DFT results

[vdW-DF-cx+U] EuMn2Sb2 in P-3m1 (remark: not the ground state): electronic density of states near the Fermi level (within about 0.2 eV) = 1.105 states/eV per atom, spin polarization near the Fermi level = -42.14 %, largest local magnetic moment (spin contribution) = 6.723 μB
[r²SCAN] Ta3Ir2NiZnAl2 in Amm2: electronic density of states near the Fermi level (within about 0.2 eV) = 0.299 states/eV per atom
[LDA] PdAlSn in F-43m: electronic density of states near the Fermi level (within about 0.2 eV) = 0.328 states/eV per atom, mean Fermi velocity ⟨vF⟩ = 10.15 10⁵ m/s
[r²SCAN] TiHfAu in P-3m1, cell parameters taken from TiNbAu: electronic density of states near the Fermi level (within about 0.2 eV) = 1.098 states/eV per atom, isotropically averaged Drude plasma energy = 3.199 eV, basal-plane Drude plasma energy ħω_p = 3.037 eV, Drude plasma frequency for light polarized along c = 3.499 eV, orientationally averaged ρλ figure of merit = 11.94 10⁻¹⁶ Ω m², ρλ perpendicular to the c-axis = 13.35 10⁻¹⁶ Ω m²
[HSE06] ZrNbSi2As2 in P4mm, cell parameters taken from TiNbSi2As2: electronic density of states near the Fermi level (within about 0.2 eV) = 0.204 states/eV per atom
[v2-sregTM] LaHg3Al in I4mm, +0.5% biaxial strain in the (001) plane: electronic density of states near the Fermi level (within about 0.2 eV) = 0.422 states/eV per atom
[r2SCAN+D3(BJ)-ATM] TiSi2-type TiGe2, (100)-plane biaxial strain: -1%: electronic density of states near the Fermi level (within about 0.2 eV) = 0.316 states/eV per atom, E_strain = 3.170 meV atom⁻¹, mean in-plane stress σ∥ (positive = tensile) = -3.358 GPa
[optPBE-vdW] LaZnAs in P63/mmc: electronic density of states near the Fermi level (within about 0.2 eV) = 0.391 states/eV per atom
[SCAN] ScPt2Sn in P4/mmm: electronic density of states near the Fermi level (within about 0.2 eV) = 0.471 states/eV per atom, mean Fermi velocity ⟨vF⟩ = 5.900 10⁵ m/s
[vdW-DF3-opt1] Ta2MoN3 in R32, +2% strain along [0001], no Poisson relaxation: electronic density of states near the Fermi level (within about 0.2 eV) = 0.406 states/eV per atom, E_strain = 9.695 meV atom⁻¹, uniaxial stress (tension positive) = 14.70 GPa
[HSE06] WC-type MoN: electronic density of states near the Fermi level (within about 0.2 eV) = 0.435 states/eV per atom, mean Fermi velocity ⟨vF⟩ = 7.785 10⁵ m/s
[r²SCAN] CaRhNiSn2 in I-4m2: electronic density of states near the Fermi level (within about 0.2 eV) = 0.679 states/eV per atom
[HSE06] Sc2HfInC in P4/mmm, +1.5% strain along [110], no Poisson relaxation: electronic density of states near the Fermi level (within about 0.2 eV) = 0.329 states/eV per atom, E_strain = 3.015 meV atom⁻¹, uniaxial stress (tension positive) = 3.420 GPa
[LDA] Ni6AlSi in P4/mmm: electronic density of states near the Fermi level (within about 0.2 eV) = 0.997 states/eV per atom, largest local magnetic moment (spin contribution) = 0.002 μB
[HSE03] Ti4AgAl5 in P4/mmm: electronic density of states near the Fermi level (within about 0.2 eV) = 0.522 states/eV per atom
[HSE06] ordered Mo0.25W0.75 in P2/m, cell parameters taken from TiW3: electronic density of states near the Fermi level (within about 0.2 eV) = 0.363 states/eV per atom, mean Fermi velocity ⟨vF⟩ = 8.443 10⁵ m/s
[r²SCAN] CoPtAl5 in Cm: electronic density of states near the Fermi level (within about 0.2 eV) = 0.344 states/eV per atom
[r²SCAN] La2AlSi2 in Immm, cell parameters taken from Y2AlSi2: electronic density of states near the Fermi level (within about 0.2 eV) = 0.765 states/eV per atom
[r²SCAN] V3Al in P4/mmm, under biaxial strain of -2.4% in the (100) plane, other dimensions fixed: electronic density of states near the Fermi level (within about 0.2 eV) = 0.701 states/eV per atom, mean Fermi velocity ⟨vF⟩ = 2.937 10⁵ m/s, E_strain = 19.94 meV atom⁻¹, mean in-plane stress σ∥ (positive = tensile) = -10.15 GPa
[PBEsol] Ti2ZrVGe2 in P-4m2, (001)-plane biaxial strain: -1.5%: electronic density of states near the Fermi level (within about 0.2 eV) = 0.825 states/eV per atom, E_strain = 6.191 meV atom⁻¹, mean in-plane stress σ∥ (positive = tensile) = -4.270 GPa
[HSE06] rutile TaO2 in P42/mnm: electronic density of states near the Fermi level (within about 0.2 eV) = 0.274 states/eV per atom
[LDA] Hf5BN4 in I4/m, at 6 GPa: electronic density of states near the Fermi level (within about 0.2 eV) = 0.254 states/eV per atom
[HSE06] Ti3WAl2 in P4/mmm: electronic density of states near the Fermi level (within about 0.2 eV) = 0.379 states/eV per atom
[HISS] PbGe8C in R3m (remark: doubtful): electronic density of states near the Fermi level (within about 0.2 eV) = 0.081 states/eV per atom
[OFR2] PtAl3 in P21/m: electronic density of states near the Fermi level (within about 0.2 eV) = 0.313 states/eV per atom
[PBEsol+SOC] Yb2ScInO in P4/mmm: electronic density of states near the Fermi level (within about 0.2 eV) = 0.487 states/eV per atom
[HSE03+SOC] Ta2W3Ni in R-3m: electronic density of states near the Fermi level (within about 0.2 eV) = 0.938 states/eV per atom
[HSE06] Pt2CuAl in Cmmm: electronic density of states near the Fermi level (within about 0.2 eV) = 0.213 states/eV per atom, mean Fermi velocity ⟨vF⟩ = 10.36 10⁵ m/s, total energy with respect to the I4/mmm structure = 57.19 meV atom⁻¹
[LDA] L11 CuNi: electronic density of states near the Fermi level (within about 0.2 eV) = 0.834 states/eV per atom, mean Fermi velocity ⟨vF⟩ = 3.561 10⁵ m/s, largest local magnetic moment (spin contribution) = 0.001 μB
[LDA] TiAlCu2 in P4/nmm: electronic density of states near the Fermi level (within about 0.2 eV) = 0.618 states/eV per atom
[LDA] CaPtFeSi2 in I-4m2: electronic density of states near the Fermi level (within about 0.2 eV) = 0.426 states/eV per atom
[HSEsol] MgScTa in I4mm, cell parameters taken from MgScZr: electronic density of states near the Fermi level (within about 0.2 eV) = 0.668 states/eV per atom, mean Fermi velocity ⟨vF⟩ = 3.691 10⁵ m/s